[r2SCAN] Fe₂Co₃Ni₂ in R3m, using the Ru₂Co₃Ni₂ cell parameters: magnetic moment per atom = 1.82 μB per atom
[HSE06] IrCo₂Ni₂Al₅ in R3m: magnetic moment per atom = 0.28 μB per atom
[PBEsol] BaSrCrNbO₆ in F4̄3m, alternating spin-up and spin-down (111) planes: magnetic moment per atom = 0.00 μB per atom
[HSE06+D3] C₆H₁₄Cl₄CoSb₂ in P2₁/c: magnetic moment per atom = 0.11 μB per atom